{"formula": "ilmenite-type MgGeO3", "sg": "R-3", "case": "ion: O, by: vacancy, directions: 3", "xc": "r2SCAN (on a learned potential's structures, which DFT didn't relax again where its forces were small, with any size correction from that potential's own relaxations)", "migration barrier for O by vacancies in all three directions [eV]": 1.95}